bond cleavage in SiH3N(CH3)2* giving SiH2N(CH3)2* + H* on Si-terminated C54-TiSi2(111) after preadsorption of 5.9 I atoms nm⁻² (slab cell with a surface area of 1.36 nm²) was studied in optB88-vdW//rev-vdW-DF2 (remark: the same calculation in rev-vdW-DF2 missed its lab check on clean surfaces' barriers; an adsorbed state may be short-lived; the layer has a lower arrangement that the search missed; the saddle has no imaginary mode on a rigid slab; the surface itself rearranges), where its forward barrier Ea,fwd, referenced to the adsorbed reactant equals 1.04 eV.
Within optB86b-vdW on r²SCAN geometries, Ni migration by the interstitial mechanism in W (Pm-3n) (remark: not checked against measurements; activation energies built on it missed their lab check) is found to have a migration barrier in all three dimensions of 0.59 eV.
AlH2(N(CH3)2) adsorbed on Al-terminated D023-ZrAl3(110) was studied in rev-vdW-DF2, where its minimum Al-Al bond length between adsorbate and surface equals 2.71 Å, its shortest adsorbate-to-substrate Al–Zr bond distance equals 2.91 Å, its shortest adsorbate-to-substrate N–Al bond distance equals 2.01 Å, its shortest adsorbate-to-substrate H–Al bond distance equals 1.74 Å, its intramolecular Al–N bond length of the adsorbed species equals 1.99 Å and its intramolecular C–N bond length of the adsorbed species equals 1.48 Å.
Within r²SCAN, a C atom occupying an O lattice site complexed with the Cu interstitial (C_O–Cu_i) in α-quartz silicon dioxide (lowest-energy configuration for each charge state) (remark: the spin is unsure; the supercell may bias an open shell's anisotropy; not checked against measurements) is found to have a change in formation energy per unit tensile biaxial strain in the (001) plane for charge state +1 with the Fermi level at the valence band maximum of -80 meV/%, a lowest slope of formation energy vs. tensile strain among defect orientations, uniaxial stress along [100], charge +1, Fermi level at the valence band maximum of -58 meV/% and a strain coefficient of the formation energy (tension positive) for uniaxial loading along [100] with free lateral relaxation, most positive over orientations, charge +1, Fermi level at EV of -15 meV/%.
an excess Co atom in non-crystalline Ta2O5 (in the +1 charge state, mean over the most stable site of each cell) was studied in r²SCAN (remark: this method missed its lab check; a learned potential made the glass), where its minimum interatomic distance to Co equals 2.03 Å.
The reaction H2O(g) → O(surface) + H2(g) on Ta(110) slab, initially bare, with O surface coverage of 19.6 atoms per square nanometre (0.92 nm² slab cell) was studied in rev-vdW-DF2//r²SCAN+rVV10 (remark: r2SCAN+rVV10 missed its lab check; a rebuilt layer, which a real surface needn't reach), where its coverage-averaged reaction energy, 0 → this coverage equals -2.19 eV.
C on Si's site with added H near the interface of SiO2 on 4H-SiC(11-20) (0.9 Å into the 4H-SiC from interface 1) was studied in HSE (remark: one site in one model), where its total spin magnetisation in charge state -1 equals 0.00 Bohr magnetons.
The ligand transfer F* + Si(CH3)3(OCH3) → OCH3* + SiF(CH3)3, which hands OCH3 to a top Al atom (originally bonded to 3 O and 3 F) on surface-fluorinated α-Al2O3(0001), 15.3 F nm⁻² (1.37 nm² slab cell) was studied in rev-vdW-DF2//r²SCAN+rVV10 (remark: r2SCAN+rVV10 missed its lab check on barriers; a surface atom is also pulled from its site), where its Ea from the adsorbed state equals 2.24 eV, its transition-state energy relative to the separated reactants equals 1.88 eV and its Ea,rev (from the adsorbed products) equals 0.69 eV.
the reaction Pt(CH3)2(CO)2* → Pt(CH3)(CO)2* + CH3* on Si-terminated PtSi(011) (axes b < a < c) precovered with 5.7 Cl per nm² (slab cell with a surface area of 1.58 nm²) was studied in harmonic transition-state theory on rev-vdW-DF2 (remark: this method missed its lab check on clean surfaces' barriers; may be too fast, as any rise to the separated fragments isn't counted), where its base-10 logarithm of the reaction probability per incident gas molecule at 300 °C, if not blocked by the layer equals -18.5.
The band of the skeletal bend at N bonded to two C and two Rh (mixed with the skeletal bend at Rh bonded to N and 9 Rh; the lower in wavenumber of 2 such; one mode per cell) at the reacting site before the step NMe2* + H* → HNMe2 (earlier: HNMe2 dissociates at a bond to H) on Rh(111) with no preadsorbed species (1.0 nm² per periodic cell) was studied in r²SCAN+rVV10 (remark: such values missed their lab check in r2SCAN+rVV10), where its harmonic wavenumber equals 304 cm-1 and its harmonic frequency ω of the deuterated analog (D for H) equals 276 cm-1.
Vacancy-mediated migration of Ca in orthorhombic NiSi (nickel monosilicide) (Pnma, no. 62) (Si sublattice, paired with V_Si, lattice parameters b < a < c) was studied in optB86b-vdW on r²SCAN geometries (remark: not checked against measurements; an upper bound; activation energies built on it missed their lab check), where its migration energy along [010] equals 1.42 eV, its upper-bound activation energy for migration in three dimensions equals 1.69 eV and its peak energy of the highest impurity–vacancy exchange step, measured from the most strongly bound impurity–vacancy pair equals 1.31 eV.
the reaction Co(tmeda)* + O* → Co(CH3N(CH3)CH2CHN(CH3)CH3)* + OH* on Co(0001) (tmeda: tetramethylethylenediamine) was studied in RPBE//rev-vdW-DF2, where its Ea relative to separately adsorbed reactants equals 1.98 eV.
Within r²SCAN ΔSCF on r²SCAN+rVV10 geometries, a C atom (in CH3Al; bonded to 3 H and Al) of the adsorbed product of the step O-H* + O-AlMe2* → (O)2AlMe* + CH4 (earlier: AlMe3 monomer binds at O-H and loses Me as CH4) on amorphous Ta2O5 with a surface OH density of 4.7 nm⁻² (adsorbate coverage of 0.79 per nm²) (remark: not checked against measurements; one small patch, and a learned potential made the glass; the surface is metastable, as it has a lower form; the product may have lower forms) is found to have a C 1s core-level shift (CLS) referenced to C coordinated by 3 H and Al in the free AlMe3 molecule of -1.26 eV, a C 1s BE shift (initial-state only, vs. C bound to 3 H and Al in Me3Al gas) of -0.25 eV and a final-state (screening) contribution to the C 1s core-level shift relative to C bonded to 3 H and Al in gaseous AlMe3 of -1.01 eV.
C2H4* → 2 CH2* on the Si-terminated HfSi(210) surface (b < c < a) was studied in rev-vdW-DF2, where its dTS(C–C) of the breaking bond equals 2.20 Å, its magnitude of the imaginary frequency at the transition state in the rigid-slab approximation equals 466 cm-1, its total net Bader charge of the adsorbed species in the TS geometry equals -1.35 e and its ZPE(TS) − ZPE(reactant state) equals -0.15 eV.
An O atom (neighbours Ga at 1.86 Å (which has 4 O), Ga at 1.88 Å (5 O), Zn at 2.04 Å (5 O), Ga at 2.31 Å (5 O)) in amorphous phase of In-Ga-Zn-O with 4:2:3 cation stoichiometry (sample 6, generated by quenching, no defect introduced, smeared by 1 eV, energy axis anchored to the peak position measured for ZnO) was studied in LAK with a full core hole on r²SCAN geometries (remark: such values missed their lab check; a learned potential made the glass), where its photon energy at which the O K-edge absorption cross section first reaches 0.25 Mb equals 532.85 eV, its centre of gravity of the oxygen K-edge X-ray absorption spectrum over 528–548 eV equals 538.93 eV, its 1st peak energy in O K-XANES (of 2 peaks) equals 535.6 eV and its hν at the 2nd of 2 O K-edge absorption maxima equals 539.5 eV.
An O atom (bonded to 4 Ga at 1.93 to 2.20 Å) in Ga2O3 in the amorphous phase (undefected host, quenched structure no. 8) was studied in LAK on r²SCAN geometries (remark: such values missed their lab check; a learned potential made the glass), where its oxygen-17 quadrupolar coupling C_Q equals -2.05 MHz.
Within r²SCAN+rVV10 on rescaled rev-vdW-DF2 geometries, rhodium incorporated at one Si lattice site 5.3 Å beneath the ZrSi2(021) surface (Si-terminated) (axis convention c < a < b, Rh does not stay on the substitutional site) (remark: the same calculation in rev-vdW-DF2 missed its lab check on pure metals) is found to have an E_f(Rh_Si) with respect to solid Rh and Si of 0.27 eV.
The reaction Zr(C2H5)3* + F* + C2H6(g) → Zr(C2H5)4* + HF(g) at a top Zr atom (originally bonded to 6 F) on amorphous ZrF4 (1.39 nm² cell) was studied in rev-vdW-DF2//r²SCAN+rVV10 (remark: not checked against measurements; one site of one small amorphous model), where its reaction energy of ligand uptake equals 2.96 eV.
Within r²SCAN on r²SCAN+rVV10 geometries, a C atom (in C4H12NSi; bonded to 2 H, N and C; one of 2 alike) of the adsorbed product of the step O-H* + SiH2(NEt2)2 → O-SiH2(NEt2)* + HNEt2 on Si(100)-(2×1), with one OH and one H on each dimer, and every OH on the same side of the row (coverage 0.85 per nm²) (remark: the surface is metastable, as it has a lower form; the product may have lower forms) is found to have a ground-state partial charge on C from Bader analysis of 0.37 e, a C Bader charge (core-hole state, incl. hole charge) of -0.75 e, an increase in the adsorbate's Bader electron population with the core hole (an overestimate of the charge transfer) of 0.09 and a range of initial-state C 1s core-level shifts among like atoms (max − min) of 0.11 eV.
the Si-O bond-breaking step in wet etching of low-k SiCOH (modeled by the Si(CH3)(OH)2-OSiH3 cluster) by H3PO4 in water (associative pathway, 2 additional explicit waters, etchant concentration 1 mol/L) was studied in r²SCAN-D4/SMD//B3LYP-D4 (remark: this method missed its lab check), where its ΔG of the reactant complex vs. separated reactants (25 °C) equals 6.7 kJ/mol, its free energy of the Si–O bond-forming transition state TS1 relative to the isolated reactants at 25 °C equals 64.6 kJ/mol, its free energy of the adduct intermediate relative to the isolated reactants at 25 °C equals 57.3 kJ/mol, its Gibbs free energy ΔG at 25 °C of the second transition state, involving cleavage of the Si–O bond and 3 hydrogen transfers, referenced to infinitely separated reactants equals 71.9 kJ/mol and its product-complex free energy at 25 °C, referenced to the free reactants equals 14.3 kJ/mol.
Within ωB97X-D3(BJ), the abstraction saddle point of the gas-phase reaction W(CH3)6 + OH → W(CH2)(CH3)5 + H2O (along the doublet reaction coordinate) is found to have a breaking C–H bond length of 1.16 Å, a Mayer bond order of the breaking C–H bond of 0.77, a r(O–H) for the bond being formed of 1.53 Å and a Mayer bond order of the forming O-H bond of 0.21.
Ge substituting for Si near the interface of SiO2 on Si3N4 (layer: amorphous SiO2, distance from interface 2: 0.9 Å, bonded atoms: 1 N + 3 O) was studied in HSE (remark: one site in one model; a metastable level; this method missed its lab check), where its vertical defect level above the valence band edge of amorphous Si3N4, charge state -1 to 0 equals 1.14 eV, its lattice relaxation energy following the vertical -1 → 0 transition equals 2.19 eV and its ΔQ (0/-1) equals 5.3 amu^½ Å.
An In atom (bonded to 5 O; to 4 O without the defect; 2.99 Å from the defect) at interstitial H (charge -1; as a hydroxyl; nearest metals In at 2.6 Å, In at 2.6 Å, In at 3.0 Å, In at 3.0 Å and Ga at 3.2 Å) in amorphous indium gallium oxide with an atomic In:Ga ratio of 3:1 was studied in LAK on r²SCAN geometries (remark: such values missed their lab check, which had only other elements; a learned potential made the glass; it may ionize in a larger cell; metals trap two of the electrons, and in HSE06 such forms are almost never as stable as charge +1; includes a lasting rearrangement of the glass), where its C_Q(¹¹⁵In) equals 305 MHz.
A Ti atom occupying an Al lattice site complexed with a Zn atom occupying an Al lattice site (Ti_Al–Zn_Al) in wurtzite aluminium nitride (charge -1, spin 1/2, about Cs symmetry, nucleus: Al with 4 N at 1.85 to 1.90 Å, 3.19 Å from the atom with the most spin, mean of 2 alike) was studied in DD-PBE0 on HSE06 geometries (remark: the isotropic part lacks core polarization), where its a_iso(²⁷Al) equals 11.4 MHz and its axial part b of the aluminum-27 hyperfine interaction (A∥ = A_iso + 2b) equals 0.96 MHz.